rhombohedral BaTiO3, Ge replacing Ti by r2SCAN meta-GGA -> Bader charge of the Ge atom in charge state +2 2.52 e, Bader charge of the Ge atom in charge state 0 2.46 e
CCCC_ad → 2 C2_ad on Al/Ni-terminated NiAl(110) by harmonic transition-state theory on r2SCAN+rVV10//rev-vdW-DF2 (remark: the same calculation in rev-vdW-DF2 missed its lab check on barriers) -> log10 of the forward rate constant in s⁻¹ at 200 °C 5.1, log10 of the forward rate constant in s⁻¹ at 300 °C 6.4, log10 of the forward rate constant in s⁻¹ at 400 °C 7.3, log10 of the backward rate constant in site⁻¹ s⁻¹ at 300 °C and unit coverages -0.2
dissociative ionization of gaseous ReO(OH) by electron impact to give ReO + OH⁺ + 2 e⁻ by B2GP-PLYP-D3(BJ)//ωB97X-D3(BJ) (remark: not checked against measurements; a ground state's spin is unsure; lacks the spin-orbit correction) -> thermochemical threshold at 0 K 18.03 eV
α-cristobalite SiO2(101) surface with 4.9 Si-CH3 groups per nm², surface O atom (bonded to 2 Si; 1.7 Å below the surface's top heavy atom; one of 4 alike) by HSE06 ΔSCF on r2SCAN+rVV10 geometries (remark: its lab check passed, but had no case like this) -> oxygen 1s ionisation energy referred to the vacuum level and calibrated against one measured line 536.86 eV, oxygen 1s core-electron binding energy shift (ΔCEBE) from the same level in the substrate 0.12 eV
S at the Σ9 (114)[1-10] symmetric tilt grain boundary in fcc Rh, one solute atom per 1.23 nm² by RPBE (remark: only its sign in r2SCAN was checked against measurements; the fracture surfaces are metastable) -> solute-induced change in the work of separation per solute atom in the Rice-Wang model, lowest-energy site on either fracture surface (negative = embrittling) -2.90 eV
the reaction CH3C(C)C(CH2)CH3* + O* → CH3C(CH2)C(C)CH2* + OH* on Ru(10-15) by RPBE//rev-vdW-DF2 (remark: not checked against measurements) -> reaction energy with each species adsorbed separately -0.10 eV
amorphous InGaO_x (In/Ga = 3/1), metal with a share of the trapped electrons at an O vacancy (charge 0) by HSE06 ΔSCF on r2SCAN geometries (remark: not checked against measurements; a learned potential made the glass; some sites may ionize in a larger cell; some sites aren't minima in HSE06; some sites include a lasting rearrangement of the glass) -> mean shift in In 3d core-electron binding energy (ΔCEBE) across the 5 sites whose first coordination shell is 5 O, measured from the In average in the defect-free film -0.35 eV
non-crystalline In–Ga–Zn oxide with [In]:[Ga]:[Zn] = 2:1:1, O atom (bonded to 3 In and 1 Zn; to 3 In without the defect; 3.76 Å from the defect) at an O vacancy (charge +2; the missing O was bonded to 2 In and 1 Ga; nearest metals In at 2.3 Å, Ga at 2.4 Å, In at 2.4 Å, In at 2.7 Å and Ga at 3.5 Å) by r2SCAN meta-GGA (remark: such values missed their lab check; a learned potential made the glass; includes a lasting rearrangement of the glass) -> ¹⁷O NMR quadrupolar coupling parameter C_Q -1.03 MHz, asymmetry parameter η of the electric field gradient tensor 0.56
reaction Ti(C6H6)2* → Ti(cyclo[CCHCHCHCHCH])(C6H6)* + H* on Si-terminated C54-TiSi2(111) precovered with 15.4 Si per nm², supercell area of 1.82 nm² by harmonic transition-state theory on rev-vdW-DF2 (remark: this method missed its lab check on clean surfaces' barriers; the surface itself rearranges; the barrier may be too high, as the path starts above the reactants' lowest state; the layer is metastable; the barrier may be too low, as DFT didn't follow the whole path) -> log10 of the forward rate constant in s⁻¹ at 200 °C 4.9, log10 of the forward rate constant in s⁻¹ at 300 °C 6.2, log10 of the forward rate constant in s⁻¹ at 400 °C 7.2
amorphous InGaZnO4 (cooled at 3 K/ps), Zn atom (bonded to 4 O; 3.48 Å from the defect) at an O vacancy holding two H (charge 0; as two H on metals; the missing O was bonded to 2 In and 1 Ga; nearest metals Ga at 1.9 Å, In at 2.0 Å, In at 2.5 Å, Zn at 3.1 Å and Ga at 3.4 Å) by r2SCAN meta-GGA (remark: such values missed their lab check; a learned potential made the glass; the sign means little, as η is near 1) -> ⁶⁷Zn quadrupole coupling C_Q (eQV_zz/h) -20.9 MHz, asymmetry parameter η of the electric field gradient tensor 0.95
monoclinic (P21/c) HfO2 with Ti on 12.5% of the cation sites, clamped to the polar phase's (001) plane at 0% biaxial strain, in its own lowest orientation, one quasi-random Hf28Ti4O64 cell by r2SCAN+rVV10 -> volume/cation 33.41 Å³, average biaxial film stress σf (compressive negative) -0.1 GPa
clean (110) surface of RuAl, reacted SiH3 (split into SiH (on Ru) and 2 × H (on Ru)), θ = 1.00 nm⁻² by r2SCAN on r2SCAN+rVV10 geometries (remark: other products may be lower) -> work function with the adsorbate present 4.62 eV
non-crystalline In–Ga–Zn oxide with [In]:[Ga]:[Zn] = 10:1:1, O atom (bonded to 4 In; 2.96 Å from the defect) at interstitial H (charge -1; as H on metal; nearest metals In at 1.8 Å, In at 2.1 Å, In at 2.8 Å, In at 2.8 Å and In at 2.8 Å) by r2SCAN meta-GGA (remark: not checked against measurements; a learned potential made the glass; usually not the lowest form at this charge; without the cell's charged background, about 0.2 eV higher per unit of positive charge; with the core hole its sign may differ) -> O 1s binding energy shift without final-state effects, relative to the O average in the defect-free film -0.21 eV, defect-induced initial-state shift in the O 1s binding energy of the same atom 0.12 eV
non-crystalline In–Ga–Zn oxide with [In]:[Ga]:[Zn] = 4:1:1, In atom (bonded to 5 O; to 6 O without the defect; 2.77 Å from the defect) at an O vacancy (charge +2; the missing O was bonded to 3 In and 1 Ga; nearest metals Ga at 1.6 Å, In at 2.1 Å, In at 2.5 Å, In at 2.8 Å and In at 3.3 Å) by r2SCAN meta-GGA (remark: not checked against measurements; a learned potential made the glass; without the cell's charged background, about 0.2 eV higher per unit of positive charge; with the core hole its sign may differ) -> In 1s binding energy shift without final-state effects, relative to the In average in the defect-free film -0.09 eV, defect-induced initial-state shift in the In 1s binding energy of the same atom 0.01 eV
BN (F-43m), vacancy of B next to a vacancy of N, charge +2, spin 1, about C3v symmetry, nucleus: N with 4 B at 1.56 to 1.58 Å, 2.47 Å from the atom with the most spin, mean of 3 alike by r2SCAN on HSE06 geometries (remark: in a test radical the isotropic part was over 25% off the all-electron value) -> isotropic hyperfine parameter A_iso of ¹⁴N 3.17 MHz, b(¹⁴N) in A∥ = a + 2b 1.15 MHz
an isolated pair of neutral K and Sc atoms, lowest electronic state found, relative to the separate atoms by scalar-relativistic CCSD(T) (remark: not checked against measurements) -> interatomic potential energy U(r) at r = 0.2 Å 7758.4 eV, interatomic potential energy U(r) at r = 0.25 Å 4988.1 eV, interatomic potential energy U(r) at r = 0.3 Å 3292.0 eV, interatomic potential energy U(r) at r = 0.35 Å 2255.9 eV, interatomic potential energy U(r) at r = 0.4 Å 1605.0 eV, interatomic potential energy U(r) at r = 0.45 Å 1172.1 eV
P21/c Hf0.5Zr0.5O2 with 6.25% of the cations replaced by Ge, Hf15Zr15Ge2O64 SQS supercell, one configuration, matched to the polar phase's (111) plane at +1% biaxial strain, own lowest-energy orientation by r2SCAN+rVV10 (remark: the monoclinic phase is strongly distorted) -> volume/cation 35.25 Å³, average biaxial film stress σf (compressive negative) 5.6 GPa
La4C2Cl5 (Immm), r2SCAN-relaxed structure, a < b < c by r2SCAN with spin–orbit coupling + Boltzmann transport with a constant mean free path (remark: not checked against measurements; without dispersion, so weakly bound layers or chains may lie too far apart) -> relative resistivity change in a transverse magnetic field (orbital effect, averaged over three axes, B times mean free path of 100 T nm) 0.95 %, relative resistivity change in a transverse magnetic field (orbital effect, averaged over three axes, B times mean free path of 1000 T nm) 54 %, longitudinal orbital magnetoresistance Δρ/ρ at Bℓ = 100 T nm, averaged over three axes 0.54 %, longitudinal orbital magnetoresistance Δρ/ρ at Bℓ = 1000 T nm, averaged over three axes 9.8 %
Si(111) with each top-layer Si atom bearing one H, reaction Si-H* + Hf(NEtMe)4 → Si-Hf(NEtMe)3* + HNEtMe (ligand exchange on a hydrogen-ended surface), 1.15 nm² supercell by HSE06-D3(BJ)//r2SCAN+rVV10 with a ωB97M-V cluster correction (remark: not checked against measurements; crowded by its periodic images) -> activation barrier relative to the adsorbed state 0.84 eV, transition-state energy relative to the separated reactants -0.02 eV, ΔE‡_rev (adsorbed products) 0.44 eV
V_O with added N near the a-SiO2/a-InGaZnO4 interface (model 2), within non-crystalline SiO2, 0.5 Å from interface no. 2 by r2SCAN meta-GGA (remark: one site in one model; includes a wider rearrangement of the stack; not checked against measurements) -> N binding energy at fixed charge state q = +2 (free-atom reference, positive = bound) 3.23 eV, N binding energy at fixed charge state q = 0 (free-atom reference, positive = bound) 5.20 eV, Eb(N) at EF = EV of a-InGaZnO4 (vs. free N atom, Eb > 0 means bound) 3.78 eV, energy gain on capture of a free N atom (positive if bound), Fermi level at the centre of the a-InGaZnO4 gap 3.23 eV, binding energy Eb referenced to an isolated N atom, positive for a bound state, for the Fermi level at the conduction band minimum of amorphous InGaZnO4 4.72 eV
beta-Ga2O3 (C2/m), Cr on Ga's site, charge 0, spin 3/2, on the Ga site with 6 O at a mean 2.00 Å, about Cs symmetry, nucleus: Cr with 6 O at 1.96 to 2.04 Å, part of the defect and with the most spin by HSE06 hybrid DFT (remark: transition-metal guests' couplings missed their lab check; the orbital term is left out, and may be large) -> isotropic ⁵³Cr hyperfine coupling constant 30.2 MHz, ⁵³Cr dipolar hyperfine coupling A_dip (A∥ = A_iso + 2A_dip) -0.86 MHz
Mo((CH3)3CN)2(CH3NCH2)(N(CH3)2) adsorbed on Mo(110) by RPBE//rev-vdW-DF2 (remark: the same calculation in rev-vdW-DF2 missed its lab check) -> ΔE_form (ref. Mo(s), CH4(g), NH3(g), H2(g)) 12.01 eV
gas-phase reaction [GaCl2(NH2)]2 → 2 GaCl2(NH2) by a collision-limit estimate on r2SCAN-D4//PBE0-D3(BJ) (remark: not checked against measurements) -> maximum possible log10 k∞ at 200 °C, k∞ in s⁻¹ -4.4, maximum possible log10 k∞ at 300 °C, k∞ in s⁻¹ 0.1, maximum possible log10 k∞ at 400 °C, k∞ in s⁻¹ 3.2
the gas-phase dissociative ionization e⁻ + AlFCl2 → AlFCl + Cl⁺ + 2 e⁻ by ωB97M-V//ωB97X-D3(BJ) (remark: not checked against measurements) -> thermochemical threshold at 0 K 18.02 eV